Computed values

According to r²SCAN with independent particles and G0W0's gap, at 808 nm, ZrCuSiAs-type LaZnAsO (space group P4/nmm) (gap: G0W0, wavelength: 808, thickness: 500) has a real part of the refractive index at 808 nm (provided the direct gap exceeds the photon energy) of 2.99 and a Δn at 808 nm (for hν < direct E_g) of 0.205.